DFT results

[DFT-r2SCAN] InAu₄Pt₂ (space group I4/mmm, #139): density = 17.84 g/cm³, energy above competing phases = 65 meV/atom, cohesive energy = 4.05 eV/atom, states at Fermi level = 0.25 per eV per atom